DFT results

Ag_Zr in a-Ru$_{50}$Zr$_{50}$, arithmetic mean over sites by PBEsol on r2SCAN geometries (remark: not checked against measurements; a learned potential made the glass; some hops end in hardly any well; only 1 site gave a value; sites were chosen for an easy hop of the host's atom) → hopping barrier to a neighbouring vacant Zr site 0.34 eV